Computed values

Compound & Symmetry & Theory & Result \\
\hline
Cu$_2$MgIn$_2$S$_5$ & Cm & r²SCAN & shear elastic modulus 25.1 GPa; Young's modulus of elasticity 67.1 GPa; Poisson's ratio ν 0.34; calculated density 4.18 g/cm^3; hydrostatic bulk modulus 69.6 GPa; universal anisotropy 1.1 \\
LiEuSb & Pnma & r²SCAN+rVV10 & volume magnetization μ$_{0M}$ 1.06 T; P(E$_F$) 100 % \\
KRhH2F8 & P-1 & r²SCAN+rVV10 & zz component of the K electric-field-gradient tensor in its principal axis system -2.47 ×10²¹ V/m²; potassium electric field gradient (EFG) asymmetry parameter 0.95; magnitude of e²qQ/h at the K site 3.61 MHz; highest nuclear quadrupole resonance frequency of potassium 2.06 MHz; zz component of the Rh electric-field-gradient tensor in its principal axis system 18.6 ×10²¹ V/m²; rhodium electric field gradient (EFG) asymmetry parameter 0.38 \\
BaGdCuO$_2$(BO$_3$) & P4bm & r²SCAN & m$_h$ (∥ ab) 0.39 m_e \\